Calculated properties

Formula	System	Functional	Au-NH3 bond order (Wiberg)	Wiberg bond order of the Au–hydroxide bond
neutral complex [Au(NH3)(OH)] in water	linear, singlet	ωB97M-V/SMD//B3LYP-D4 with no outer waters	0.39	0.43